First-principles data

crystal	system	method	remark	result
the reaction cyclo[C(CH(CH3)2)CH2CH2CH(CH3)CH2CH2]* → cyclo[C(CH(CH3)2)CH2CH2CH(CH3)CH2CH]* + H* on Ru(10-11)	-	rev-vdW-DF2	not checked against measurements	energy of reaction with all species adsorbed separately -0.71 eV
amorphous SiO₂ structure of typical density obtained via bond-switching moves	reaction Si-O + H2O → Si-OH + H-O of one molecule with one Si-O bond, attack on Si bonded to 4 O, cleaving one typical 1.6 Å bond to O that bridges 2 Si at 156°	rev-vdW-DF2 on r²SCAN+rVV10 geometries	the same calculation in r2SCAN+rVV10 missed its lab check on reaction energies; the glass is a bond-switching model	ΔrE relative to the infinitely separated molecule and glass, negative if exoergic 0.47 eV